Computed values

According to HISS, O-vacancy defect near the interface of an amorphous HfO2 film on amorphous InGaZn4O7 (0.6 Å into the amorphous InGaZn4O7 from interface 1, at a site bonded to 1 Ga + 1 Hf + 1 Zn) (remark: one site in one model; one charge is only metastable; the glass itself may hold the carrier; a nearby site is lower; a lower state of another sort isn't counted; includes a wider rearrangement of the stack; not converged with the cell's size; a lower structure may be missing; the same calculation in HSE06 missed its lab check) has an E(+2/+1) − E_V, with E_V of amorphous InGaZn4O7 of 4.17 eV and an E(+2/0) − E_V, with E_V of amorphous InGaZn4O7 of 3.66 eV.
At the DFT-r2SCAN level, Sn on Zn's site with added H near the interface of amorphous Al2O3 on amorphous InGaZn4O7 (0.3 Å into the amorphous InGaZn4O7 from interface 1) (remark: one site in one model; one charge is only metastable; the glass itself may hold the carrier; its depth differs with its charge; the same calculation in HSE06 missed its lab check) shows an E(+3/+2) − E_V, with E_V of amorphous InGaZn4O7 of 1.61 eV.